{"formula": "β-cristobalite silicon(IV) oxide", "sg": "#122", "xc": "DFT-PBEsol", "lowest zone-center optical phonon frequency (negative if imaginary) [cm-1]": 132.1}
{"formula": "Cd2Al", "sg": "#65", "xc": "HISS", "lowest zone-center optical phonon frequency (negative if imaginary) [cm-1]": 52.25}
{"formula": "Ca2ScTaO6", "sg": "#148", "xc": "HSE06+BSE", "lowest direct exciton binding energy [eV]": 0.641, "EX (lowest bright state) [eV]": 4.795, "RI at 589 nm (incl. excitons)": 2.140}
{"formula": "K6OPo2", "sg": "#164", "xc": "r2SCAN+D3(BJ)-ATM", "ΔHf [eV/atom]": -1.2}
{"formula": "MgRh2Al", "sg": "#123", "xc": "DFT-PBEsol", "lowest zone-center optical phonon frequency (negative if imaginary) [cm-1]": 140.1, "300 K lattice-scattering resistivity in the basal plane [μΩ·cm]": 3.042, "c-axis ρe-ph at 300 K [μΩ·cm]": 3.335, "total EPC strength λ": 0.103, "electronic MFP λe (T = 300 K) [nm]": 37.69}
{"formula": "Sc3Ni2Zn", "sg": "#123", "case": "(100) biaxial strain, ε = -1.2%", "xc": "DFT-r2SCAN", "average volume per atom [Å^3/atom]": 16}
{"formula": "Zr4CdGa", "sg": "#97", "case": "uniaxial [110] strain of +1%", "xc": "DFT-r2SCAN", "electronic density of states near the Fermi level (within about 0.2 eV) [states/eV per atom]": 0.993, "strain-induced change in total energy [meV per atom]": 0.391, "σ (uniaxial, tension positive) [GPa]": 0.885}
{"formula": "KAlS2", "sg": "#166", "xc": "PET-OMAD-S (machine-learned potential)", "lowest zone-center optical phonon frequency (negative if imaginary) [cm-1]": 117.7, "average κL at 300 K [W/(m·K)]": 4.782, "lattice thermal conductivity perpendicular to the c axis at 300 K [W/(m·K)]": 5.457, "c-axis lattice thermal conductivity at 300 K [W/(m·K)]": 3.432, "isotopically pure lattice thermal conductivity κ_pure at 300 K, averaged over x, y and z [W/(m·K)]": 4.814}
{"formula": "Si2CN4", "sg": "#41", "xc": "EV93", "mean clamped-ion dielectric constant": 3.401, "isotropically averaged refractive index n(λ → ∞)": 1.844}
{"formula": "NaAg2ScCl6", "sg": "#148", "xc": "DD-r2SCANH", "computed bandgap energy [eV]": 6.0}
{"formula": "MoNi", "sg": "#123", "case": "at the lattice parameters of MoIr", "xc": "r2SCAN+SOC", "remark": "doubtful: the cells may be in different spin or electronic states, so their differences needn't come from the stated change", "electronic density of states near the Fermi level (within about 0.2 eV) [states/eV per atom]": 0.917}
{"formula": "NiCu3Ag2", "sg": "#164", "xc": "MACE-MPA-0 (machine-learned potential)", "average volume per atom [Å^3/atom]": 14}